{"formula": "Al3PAs2(11-20) slab", "sg": "#156", "case": "5.9 Å thin film", "xc": "HSE03", "ionization energy [eV]": 5.77}
{"formula": "GeSb2Te4", "sg": "R3m", "case": "sheet, 2 layers", "xc": "r²SCAN", "remark": "doubtful: the gap is so narrow that the bands may be crossed or inverted", "calculated smallest direct gap [eV]": 0.095}
{"formula": "Zr3C2(0001) slab", "sg": "#167", "case": "8.0 Å thin film", "xc": "GGA-PBEsol", "surface energy [J/m²]": 1.20}
{"formula": "ZnAl3Pd2Pt2", "sg": "#42", "xc": "GGA-PBEsol", "density [g/cm³]": 11.01, "mean distance to the nearest neighbour [Å]": 2.617, "lattice constant a [Å]": 6.006, "lattice constant b [Å]": 6.122, "lattice constant c [Å]": 12.29, "mean distance from Zn to its 12 nearest neighbours [Å]": 2.776}